{"formula": "Al₃Ti", "sg": "No. 139", "case": "D022 structure, shear on the (001) plane in the [110] direction, remaining stresses relaxed to zero", "xc": "DFT-r2SCAN", "length of the most stretched Ti–Al bond at 17.5% shear strain [angstrom]": 3.113}